vdW-DF gives SrCa2Ga2 [I4/mmm] a density of states within about 0.2 eV of the Fermi level of 0.817 states/eV per atom.
DFT-HSE06 gives a neutral Ge vacancy (site 6 of 6) in Ge5Si2 [Imm2] (28-atom cell, Ge-rich) (remark: doubtful: it includes the strain energy of another functional's geometry) a formation energy of 3.2 eV.
r2SCAN+D3(BJ) predicts that a neutral S vacancy (site 8 of 10) in Hf2Zr2NbS10 [P3m1] (45-atom cell, from the pure elements) has a formation energy of 4.0 eV.
MS0 gives the tetragonal Ga3 Pt1 Sr1(100) surface [I4mm, #107] (d_slab = 13.1 Å) (remark: doubtful) a density of states within about 0.2 eV of the Fermi level of 0.435 states/eV per atom.
DFT-PBEsol gives the rhombohedral Pd5 Sn1(10-10) surface [R32, #155] (d_slab = 8.3 Å) a surface energy of 1.8 J/m2.
DFT-r2SCAN predicts that the (100) surface of KMnCl3 [P4/mbm] (10.3 Å film) (remark: not the ground state) has an ionization energy of 5.9 eV.
SOGGA gives the orthorhombic Al8 Ir2 Rh1(001) surface [Immm, #71] (d_slab = 17.1 Å) a density of states within about 0.2 eV of the Fermi level of 0.323 states/eV per atom.
r2SCAN+SOC predicts that a neutral Nb monovacancy (v_{Nb}) (site 1 of 3) in monoclinic C6 Nb3 V2 W1 [Pm, #6] (relative to the pure elements, supercell of 24 atoms) (remark: doubtful: it includes the strain energy of another functional's geometry) has a formation energy of 4.3 eV.
DFT-PBEsol gives tetragonal AZTS (Ag₂ZnSnS₄) [I-42m, #121] (remark: doubtful) a calculated widest gap near the Fermi level of 0.241 eV.
DFT-r2SCAN gives a neutral Ga monovacancy (V_{Ga}) (next to 1 In, 2 Se and 1 Te) in a sheet of Ga1 In2 Se2 Te1 (relative to the pure elements, supercell of 36 atoms) a formation energy of 2.2 eV.
HSEsol gives the orthorhombic Cs1 Rb1 Sb1 Tl1(010) surface [Imm2, #44] (d_slab = 6.2 Å) a calculated smallest direct gap of 0.588 eV.
DFT-r2SCAN gives Fe substituting for Co in Co2PtPdSi2 [P4mm] (25% Fe) a density of states within about 0.4 eV of the Fermi level of 0.471 states/eV per atom, a spin polarisation near the Fermi level of -55.39 %, a net spin moment of the cell of 4.131 μB and a largest spin moment on one atom of 2.696 μB.
DFT-PBEsol gives a thin film exposing the (010) face of silver aluminum ditelluride (AgAlTe₂) (approx. thickness: 9 Å, orientation: {110} (parent cubic basis), substitution: Se for outermost Te) a mean distance to the nearest neighbour of 2.455 Å, a height between the outermost atoms of 6.353 Å and a distance from a replaced site to the nearest atom of the rest of the film of 2.301 Å.
GFN1-xTB (tight binding) predicts that Ge substituting for Si (site 4 of 6) in Si11C [P-4m2] (1 in 44) has a density of states within about 0.4 eV of the Fermi level of 0.077 states/eV per atom.
DFT-r2SCAN predicts that a neutral Au monovacancy (V_{Au}) (next to 4 Ag and 8 Au) in orthorhombic Ag1 Au3 [Cmmm, #65] (Au-rich environment, 32 atoms per supercell) has a formation energy of 0.7 eV.
SOGGA gives a thin film exposing the (101) face of Pt1 Te1 (~14 Å thick, outermost Te replaced by O) a work function of 5.3 eV.